Relaxed structures from a DFT study of Cd on Al's site at the P core of the 30° Shockley partial in AlP (F-43m)

They can include metastable forms and reference structures, such as a clean host or a free molecule. Learned potentials proposed many of the starting structures, and made any amorphous part.

Carriers that the clean core traps (288 Al and 288 P atoms, charge -2), relaxed in r2SCAN:
576
Lattice="20.7067 -18.9869 0.9243 19.6401 18.9869 -0.847 0 0 15.4947" pbc="T T T"
P 12.068 9.079 -0.367
Al 27.751 9.912 -0.299
P 16.599 5.918 -0.203
P 23.328 5.921 -0.172
Al 18.84 6.704 -0.17
Al 25.557 6.717 -0.224
P 18.822 9.076 -0.181
P 25.53 9.087 -0.224
Al 14.32 9.862 -0.249
Al 21.061 9.869 -0.175
P 14.347 12.239 -0.223
Al 23.31 13.041 -0.165
Al 23.392 3.551 -0.119
P 21.072 12.241 -0.137
Al 16.598 13.027 -0.147
P 16.659 15.398 -0.058
P 23.355 15.412 -0.087
Al 14.547 0.389 0.026
Al 18.912 16.204 -0.033
P 12.329 -0.399 0.089
Al 25.949 -2.76 0.212
Al 12.473 -2.759 0.255
P 28.297 -6.708 0.366
P 30.561 -3.475 0.359
Al 10.313 -5.884 0.456
Al 30.542 -5.872 0.455
P 10.255 -3.515 0.462
P 8.1 -6.719 0.582
Al 5.957 -2.767 0.702
Al 32.831 -2.725 0.794
P 6.133 -0.398 0.839
Al 3.921 0.4 0.921
P 39.785 -0.408 1.043
Al 37.575 0.395 1.099
P 32.999 -0.369 1.182
P 4.101 2.775 1.162
Al 6.376 3.542 1.228
P 6.423 5.925 1.321
Al 33.312 3.615 1.418
P 33.353 5.977 1.455
Al 8.686 6.677 1.49
Al 10.943 9.893 1.548
P 10.998 2.698 1.606
P 31.084 2.922 1.571
P 13.209 5.903 1.644
Al 28.886 6.774 1.599
P 28.87 9.132 1.617
Al 13.239 3.518 1.717
P 26.676 5.932 1.706
Al 15.455 6.695 1.72
P 15.449 9.072 1.699
Al 24.411 9.872 1.722
P 29.003 -0.42 1.846
P 17.799 2.759 1.815
P 24.514 2.76 1.822
Al 20.031 3.546 1.829
Al 26.734 3.559 1.758
P 19.97 5.917 1.773
Al 22.204 6.707 1.765
P 22.178 9.077 1.758
Al 17.694 9.862 1.753
P 17.714 12.237 1.79
P 24.409 12.239 1.761
Al 19.958 13.033 1.808
Al 17.93 0.39 1.945
Al 24.649 0.39 1.93
P 20.013 15.405 1.893
Al 22.259 16.215 1.87
P 15.713 -0.401 1.965
P 22.428 -0.407 1.958
P 18.086 -16.216 2.132
Al 20.323 -15.419 2.096
P 20.331 -3.56 2.093
Al 15.828 -2.767 2.106
Al 22.564 -2.774 2.099
Al 11.192 0.345 2.055
P 20.391 -13.044 2.169
Al 22.635 -12.256 2.177
Al 15.939 -12.235 2.225
P 15.945 -9.869 2.245
P 22.657 -9.881 2.201
Al 18.175 -9.084 2.202
Al 24.904 -9.101 2.242
P 18.155 -6.715 2.179
P 24.895 -6.725 2.211
Al 13.666 -5.926 2.249
Al 20.387 -5.929 2.165
P 13.612 -3.563 2.184
P 27.097 -3.561 2.186
Al 29.336 -2.734 2.225
Al 31.059 0.646 2.17
Al 27.14 -5.932 2.279
P 29.411 -9.914 2.376
Al 11.463 -9.073 2.356
P 11.439 -6.71 2.366
P 31.669 -6.7 2.423
Al 6.997 -5.943 2.544
Al 9.224 -2.744 2.511
Al 33.929 -5.94 2.628
P 7.012 -3.589 2.623
P 33.982 -3.567 2.715
Al 36.252 -2.784 2.81
Al 7.227 0.391 2.837
P 2.776 -0.395 2.851
Al 0.558 0.399 2.914
P 36.456 -0.416 3.012
P 9.308 -0.501 3.089
Al 34.238 0.362 3.107
P 7.49 2.757 3.18
P 34.388 2.754 3.319
Al 32.237 6.758 3.405
Al 9.79 3.441 3.476
Al 30.031 3.685 3.542
P 9.81 5.851 3.458
P 29.993 6.035 3.529
P 12.065 9.073 3.507
Al 12.054 6.678 3.557
Al 25.556 6.716 3.647
P 25.527 9.082 3.648
Al 14.315 9.862 3.625
Al 27.753 9.89 3.573
P 14.417 2.743 3.684
P 27.855 2.76 3.685
Al 16.651 3.542 3.735
P 16.597 5.914 3.67
P 23.328 5.919 3.699
Al 18.838 6.701 3.704
P 18.819 9.073 3.692
Al 21.058 9.866 3.699
P 14.34 12.242 3.652
P 21.067 12.237 3.737
Al 16.591 13.028 3.728
Al 23.303 13.036 3.711
Al 27.965 0.373 3.817
P 21.165 2.756 3.773
Al 23.389 3.549 3.751
P 16.647 15.401 3.822
P 23.341 15.406 3.794
Al 18.899 16.206 3.84
P 19.082 -0.403 3.885
P 25.744 -0.407 3.896
Al 14.621 0.375 3.918
Al 21.298 0.387 3.878
P 21.432 -16.211 4.024
Al 23.686 -15.422 4.03
P 16.975 -3.563 4.039
Al 19.197 -2.77 4.016
P 12.432 -0.425 3.994
Al 16.971 -15.426 4.081
P 17.04 -13.048 4.147
P 23.753 -13.044 4.114
Al 19.274 -12.254 4.112
P 19.292 -9.88 4.135
Al 21.531 -9.092 4.134
P 21.516 -6.72 4.11
Al 17.028 -5.929 4.114
Al 23.757 -5.937 4.135
P 23.703 -3.567 4.057
Al 12.515 -2.785 4.144
Al 25.941 -2.768 4.092
Al 26.008 -12.265 4.177
P 26.036 -9.882 4.193
Al 14.824 -9.086 4.189
P 14.803 -6.723 4.17
P 28.299 -6.703 4.24
P 30.571 -3.464 4.228
P 12.596 -9.872 4.266
Al 28.288 -9.095 4.29
Al 30.545 -5.866 4.327
Al 10.347 -5.977 4.354
P 10.326 -3.633 4.397
P 8.107 -6.742 4.459
Al 5.936 -2.769 4.583
Al 32.863 -2.753 4.656
P 6.06 -0.395 4.757
Al 3.866 0.405 4.826
Al 31.119 0.646 4.762
P 39.758 -0.404 4.91
Al 37.54 0.394 4.979
P 4.087 2.778 5.048
P 33.182 -0.43 5.073
Al 6.362 3.547 5.111
P 6.417 5.926 5.204
Al 33.334 3.62 5.278
P 33.359 5.98 5.323
Al 8.682 6.675 5.362
Al 10.94 9.892 5.42
P 10.973 2.653 5.475
P 31.125 2.902 5.456
P 13.198 5.88 5.515
Al 28.88 6.768 5.484
P 28.871 9.12 5.497
Al 13.229 3.489 5.586
Al 26.725 3.557 5.609
P 19.972 5.917 5.645
P 26.67 5.928 5.576
Al 15.446 6.683 5.592
Al 22.205 6.703 5.637
P 15.443 9.063 5.57
P 22.174 9.072 5.632
Al 17.689 9.855 5.626
Al 24.407 9.86 5.596
P 24.398 12.224 5.635
P 17.81 2.76 5.685
P 24.506 2.758 5.692
Al 20.039 3.547 5.702
P 17.709 12.229 5.661
Al 19.951 13.027 5.681
Al 22.237 16.211 5.745
P 15.792 -0.412 5.838
P 22.408 -0.41 5.836
P 29.179 -0.357 5.752
Al 17.985 0.394 5.821
Al 24.621 0.388 5.812
P 19.998 15.399 5.764
Al 11.164 0.292 5.892
P 18.074 -16.216 6.005
Al 20.314 -15.418 5.969
P 20.387 -13.043 6.042
Al 20.386 -5.93 6.039
P 20.328 -3.562 5.967
Al 15.867 -2.779 5.98
Al 22.56 -2.776 5.974
Al 22.632 -12.253 6.051
Al 15.944 -12.234 6.096
P 15.945 -9.868 6.119
P 22.657 -9.877 6.075
Al 18.175 -9.084 6.075
Al 24.905 -9.095 6.121
P 18.154 -6.716 6.054
P 24.901 -6.717 6.087
Al 13.692 -5.957 6.122
P 13.664 -3.596 6.055
P 27.119 -3.54 6.058
Al 29.365 -2.699 6.099
P 29.408 -9.916 6.25
Al 11.482 -9.14 6.229
P 11.486 -6.799 6.238
Al 27.148 -5.917 6.153
P 31.665 -6.701 6.296
Al 6.988 -5.977 6.414
Al 9.218 -2.906 6.386
Al 33.924 -5.94 6.51
P 6.981 -3.623 6.498
P 33.968 -3.566 6.61
Al 36.236 -2.777 6.691
P 2.721 -0.399 6.733
Al 0.522 0.404 6.784
Al 7.091 0.388 6.764
P 36.415 -0.405 6.911
Al 34.199 0.416 7.036
P 9.193 -0.605 7.066
P 7.494 2.737 7.057
P 34.388 2.789 7.205
P 9.809 5.847 7.329
Al 32.24 6.735 7.286
Al 9.803 3.441 7.351
Al 30.006 3.633 7.394
P 29.999 5.993 7.397
Al 12.055 6.677 7.426
P 12.064 9.071 7.378
Al 27.748 9.879 7.448
P 14.429 2.746 7.549
P 16.6 5.916 7.541
Al 25.555 6.705 7.523
P 25.524 9.072 7.523
Al 14.315 9.856 7.497
P 14.341 12.234 7.524
Al 27.983 0.415 7.637
P 27.822 2.779 7.551
Al 16.662 3.545 7.602
Al 23.395 3.548 7.628
P 23.326 5.917 7.575
Al 18.84 6.702 7.576
P 18.817 9.073 7.565
Al 21.056 9.863 7.573
P 21.06 12.233 7.611
Al 16.591 13.023 7.6
Al 23.296 13.028 7.584
P 25.764 -0.399 7.746
Al 14.669 0.382 7.747
P 21.17 2.756 7.65
P 16.646 15.395 7.689
P 23.319 15.396 7.664
Al 18.894 16.203 7.714
P 12.501 -0.45 7.768
P 19.09 -0.403 7.78
Al 21.303 0.387 7.767
P 21.42 -16.208 7.899
Al 23.675 -15.415 7.911
P 16.986 -3.566 7.927
P 23.706 -3.561 7.93
Al 19.205 -2.771 7.897
Al 16.975 -15.416 7.961
P 17.039 -13.039 8.024
P 23.748 -13.04 7.99
Al 19.273 -12.249 7.987
P 19.291 -9.875 8.011
Al 21.53 -9.089 8.008
P 21.516 -6.716 7.984
Al 17.034 -5.933 7.995
Al 23.758 -5.933 8.009
Al 12.554 -2.816 7.993
Al 25.947 -2.761 7.96
Al 26.006 -12.272 8.062
P 26.034 -9.888 8.071
Al 14.825 -9.096 8.07
P 14.811 -6.732 8.057
P 28.295 -6.707 8.114
P 30.56 -3.474 8.106
P 12.6 -9.897 8.158
Al 28.285 -9.098 8.165
Al 10.371 -6.08 8.195
Al 30.541 -5.871 8.202
P 10.399 -3.762 8.2
P 8.106 -6.757 8.329
Al 5.905 -2.775 8.457
Al 32.831 -2.724 8.541
P 5.956 -0.404 8.663
Al 3.79 0.416 8.707
P 39.756 -0.408 8.784
Al 37.554 0.397 8.841
P 33.002 -0.367 8.928
P 4.081 2.78 8.923
Al 6.376 3.513 9.004
P 6.421 5.901 9.083
Al 33.312 3.614 9.17
P 33.352 5.976 9.215
Al 8.683 6.668 9.238
P 11.031 2.698 9.341
P 31.084 2.921 9.32
Al 28.885 6.761 9.348
Al 10.94 9.89 9.294
P 9.265 -0.614 9.371
P 13.215 5.909 9.386
P 15.449 9.073 9.445
P 28.873 9.115 9.367
Al 13.267 3.53 9.454
Al 26.733 3.554 9.507
P 19.971 5.918 9.519
P 26.674 5.925 9.455
Al 15.461 6.698 9.466
Al 22.205 6.706 9.512
P 22.177 9.075 9.505
Al 17.693 9.861 9.501
Al 24.41 9.866 9.468
P 17.707 12.234 9.537
P 24.407 12.232 9.503
P 29.004 -0.42 9.595
P 17.806 2.761 9.559
P 24.513 2.757 9.572
Al 20.037 3.547 9.575
Al 19.949 13.027 9.556
P 19.99 15.398 9.64
Al 22.228 16.207 9.621
P 15.758 -0.405 9.719
P 22.428 -0.406 9.716
Al 11.381 0.353 9.667
Al 17.962 0.393 9.7
Al 24.649 0.388 9.683
Al 20.311 -15.414 9.846
P 20.332 -3.559 9.849
P 18.076 -16.215 9.88
P 20.385 -13.04 9.917
Al 22.628 -12.251 9.928
P 22.653 -9.877 9.949
P 18.155 -6.715 9.936
Al 20.387 -5.929 9.917
P 13.659 -3.587 9.938
P 27.095 -3.56 9.935
Al 15.863 -2.773 9.857
Al 22.565 -2.773 9.851
Al 31.062 0.645 9.919
Al 15.938 -12.236 9.977
P 15.943 -9.869 10.003
Al 18.174 -9.084 9.954
Al 24.901 -9.099 9.995
P 24.893 -6.724 9.961
Al 13.688 -5.951 9.999
Al 27.138 -5.931 10.028
Al 29.335 -2.734 9.974
P 29.408 -9.921 10.122
Al 11.482 -9.136 10.116
P 11.483 -6.793 10.131
Al 9.257 -2.905 10.076
P 31.667 -6.703 10.169
Al 6.997 -5.959 10.282
P 7.01 -3.599 10.35
Al 33.927 -5.942 10.375
P 33.978 -3.568 10.463
Al 7.304 0.312 10.543
Al 36.248 -2.784 10.56
P 2.678 -0.404 10.614
Al 0.491 0.407 10.67
P 36.453 -0.417 10.764
Al 34.236 0.361 10.858
P 7.556 2.683 10.923
P 34.385 2.753 11.072
Al 9.837 3.443 11.229
P 9.821 5.85 11.199
Al 32.238 6.76 11.171
Al 30.032 3.686 11.293
P 29.993 6.035 11.283
Al 12.063 6.685 11.301
P 12.067 9.077 11.253
Al 27.754 9.891 11.317
P 14.426 2.757 11.427
P 27.855 2.761 11.435
P 16.603 5.919 11.416
P 23.327 5.919 11.448
Al 25.556 6.716 11.395
P 18.822 9.075 11.439
P 25.528 9.083 11.395
Al 14.317 9.865 11.372
Al 21.06 9.866 11.446
P 14.339 12.244 11.4
P 21.163 2.757 11.524
Al 16.662 3.546 11.479
Al 23.388 3.549 11.5
Al 18.843 6.703 11.451
P 21.067 12.236 11.482
Al 16.591 13.028 11.478
Al 23.304 13.035 11.454
P 23.341 15.403 11.525
P 25.745 -0.406 11.647
Al 14.608 0.389 11.626
Al 21.293 0.388 11.637
Al 27.966 0.373 11.567
P 16.644 15.401 11.572
Al 18.896 16.205 11.594
P 12.413 -0.42 11.672
P 19.073 -0.4 11.657
P 21.417 -16.207 11.773
Al 16.966 -15.424 11.832
Al 23.674 -15.413 11.786
P 16.974 -3.557 11.809
P 23.703 -3.565 11.808
Al 19.196 -2.768 11.774
Al 25.941 -2.767 11.842
P 17.038 -13.047 11.899
P 23.747 -13.038 11.863
Al 19.271 -12.253 11.863
Al 26.008 -12.274 11.932
P 19.291 -9.879 11.887
P 26.036 -9.889 11.941
Al 14.823 -9.081 11.949
Al 21.529 -9.091 11.884
P 14.801 -6.716 11.94
P 21.515 -6.719 11.861
Al 17.027 -5.925 11.873
Al 23.756 -5.935 11.885
Al 12.518 -2.787 11.857
Al 28.288 -9.099 12.038
P 28.299 -6.706 11.987
P 10.334 -3.633 12.034
P 30.571 -3.465 11.976
P 12.596 -9.87 12.052
Al 10.349 -5.979 12.054
Al 30.544 -5.868 12.075
P 8.11 -6.74 12.198
Al 5.933 -2.758 12.32
Al 32.863 -2.754 12.405
P 6.02 -0.389 12.438
Al 3.838 0.407 12.528
Al 31.122 0.646 12.512
P 39.744 -0.405 12.682
Al 37.53 0.393 12.739
P 33.184 -0.432 12.825
P 4.099 2.775 12.782
Al 6.397 3.499 12.853
P 6.429 5.893 12.941
Al 33.333 3.622 13.033
P 33.36 5.982 13.084
Al 8.687 6.668 13.107
P 11.027 2.712 13.226
P 31.125 2.902 13.206
Al 28.882 6.783 13.233
P 28.869 9.139 13.247
Al 10.941 9.891 13.168
P 9.122 -0.532 13.316
Al 13.257 3.533 13.335
P 13.217 5.914 13.262
P 26.673 5.936 13.325
Al 15.461 6.701 13.34
P 15.452 9.077 13.318
Al 24.411 9.869 13.342
P 17.8 2.761 13.437
P 24.506 2.761 13.441
Al 26.725 3.563 13.358
P 19.971 5.916 13.394
Al 22.205 6.706 13.386
P 22.178 9.075 13.379
Al 17.697 9.864 13.373
P 17.717 12.236 13.409
P 24.406 12.234 13.377
Al 19.96 13.032 13.428
P 29.181 -0.357 13.501
Al 20.033 3.545 13.452
P 20.015 15.404 13.51
Al 22.26 16.213 13.488
P 15.708 -0.395 13.601
P 22.407 -0.408 13.589
Al 11.22 0.347 13.578
Al 17.929 0.392 13.576
Al 24.62 0.391 13.562
Al 20.309 -15.417 13.72
P 20.327 -3.56 13.722
Al 15.832 -2.762 13.733
Al 22.558 -2.774 13.725
P 18.071 -16.217 13.755
P 20.386 -13.043 13.792
Al 22.63 -12.252 13.802
Al 15.944 -12.231 13.849
P 22.658 -9.877 13.823
Al 18.175 -9.082 13.827
P 18.153 -6.713 13.809
P 24.903 -6.716 13.833
Al 20.385 -5.929 13.79
P 13.616 -3.555 13.817
P 27.121 -3.54 13.806
Al 29.366 -2.699 13.847
P 15.945 -9.865 13.875
Al 24.905 -9.094 13.865
Al 13.667 -5.92 13.876
Al 27.15 -5.918 13.9
P 29.41 -9.921 13.994
Al 11.464 -9.072 13.993
P 11.442 -6.709 14.01
P 31.666 -6.701 14.043
Al 9.204 -2.755 13.956
Al 6.993 -5.949 14.152
P 7.004 -3.6 14.219
Al 33.925 -5.94 14.259
P 33.97 -3.566 14.359
Al 36.238 -2.778 14.443
Al 7.271 0.363 14.379
P 2.761 -0.398 14.479
Al 0.552 0.401 14.538
P 36.417 -0.407 14.672
Al 34.201 0.413 14.789
P 7.531 2.723 14.807
P 34.391 2.785 14.954
Al 32.234 6.76 15.034
Al 9.819 3.455 15.098
Al 30.007 3.641 15.141
P 9.817 5.86 15.077
P 29.998 6.003 15.144
Al 12.061 6.686 15.177
P 14.415 2.757 15.306
P 27.824 2.783 15.298
Al 27.985 0.418 15.383
P 21.166 2.757 15.399
Al 16.652 3.544 15.356
P 19.065 -0.401 15.522
P 25.767 -0.398 15.492
Al 21.285 0.388 15.512
P 21.432 -16.21 15.641
Al 23.688 -15.421 15.648
Al 19.188 -2.769 15.644
Al 16.978 -15.418 15.711
P 23.754 -13.044 15.733
Al 19.276 -12.251 15.737
P 21.519 -6.718 15.731
Al 17.021 -5.925 15.741
P 16.963 -3.557 15.673
P 23.71 -3.561 15.677
P 17.043 -13.042 15.772
Al 26.012 -12.274 15.791
P 19.295 -9.877 15.758
P 26.037 -9.889 15.809
Al 14.818 -9.078 15.817
Al 21.533 -9.09 15.756
P 14.794 -6.713 15.803
Al 23.76 -5.933 15.755
P 12.588 -9.862 15.907
Al 28.288 -9.1 15.909
